DFT results

crystal  symmetry  system  functional  defect formation energy [eV]
GeSi2N4  #11  neutral interstitial Cu atom, relative to the pure elements, supercell of 28 atoms  SevenNet-l3i5 (machine-learned potential)  2.2